Simulation summary

crystal, system, functional, remark, "sum of the lowest formation energy and the long-range migration barrier, charge +2 [eV]"
O-vacancy defect in a-InGaZnO4 cooled at 270 K ps⁻¹, "168-atom sample no. 8, Fermi level at the conduction band minimum, against ½O2", HSE06, a learned potential made the glass; not checked against measurements; corrected for the glass's own relaxation, 3.63